DFT-r2SCAN predicts that ordered Mg0.5Zn0.5S [R3m] (remark: signs depend on the cell's orientation) has an ionic contribution to the clamped EO tensor element r22 of -0.15 pm/V, an ionic contribution to the clamped EO tensor element r33 of -0.03 pm/V, an ionic contribution to the clamped EO tensor element r13 of -0.09 pm/V and an ionic contribution to the clamped EO tensor element r51 of 0.09 pm/V.
r2SCAN+U predicts that MnBiCa2O6 [Cmc2_1] (at T = 600 K) has a phonon frequency below which 50% of the heat is carried for a grain size of 100 nm of 49 cm-1 and a phonon frequency below which 90% of the heat is carried for a grain size of 100 nm of 447 cm-1.